α-aluminum(III) oxide, carbon dopant on an aluminum site adjacent to a magnesium dopant on an aluminum site (C_Al–Mg_Al), charge +1, spin 1/2, about C1 symmetry, nucleus: Al with 6 O at 1.86 to 1.96 Å, 1.91 Å from the atom with the most spin; DD-PBE0 on HSE06 geometries (remark: the isotropic part lacks core polarization); isotropic hyperfine parameter a for ²⁷Al -16.4 MHz; ²⁷Al anisotropic hyperfine constant b (A∥ = a + 2b) 1.14 MHz
wurtzite AlN (space group P63mc), Si on Al's site next to interstitial N, charge +1, spin 1/2, about Cs symmetry, nucleus: Al with 4 N at 1.87 to 1.89 Å, 4.21 Å from the atom with the most spin, mean of 2 alike; PBEsol on HSE06 geometries (remark: the isotropic part lacks core polarization); isotropic hyperfine parameter a for ²⁷Al 4.74 MHz; ²⁷Al anisotropic hyperfine constant b (A∥ = a + 2b) 0.61 MHz